Computed values

[DFT (r2SCAN)] CoThSb (P6₃mc, hexagonal): density = 10.11 g/cm³, energy above the convex hull of competing phases = 111 meV per atom, cohesive energy (E_coh) = 5.03 eV/atom, total density of states (TDOS) at EF = 0.41 per eV per atom
[r²SCAN, from the optical spectrum] Th₃CTe (Cmcm, orthorhombic): plasma frequency ωp of the free electrons = 2.01 eV